According to PBEsol ΔSCF on r2SCAN geometries, a Hᵢ-La_Hf pair in m-hafnium(IV) oxide (charge 0, atom: O with 2 Hf at 1.98 to 2.10 Å and 1 La at 2.24 Å, 2.2 Å from the defect) (remark: such values missed their lab check) has a ΔEB(O 1s) relative to the same site in the perfect lattice of -0.35 eV and an O 1s core-level shift with respect to the site-averaged pristine bulk value of -0.59 eV.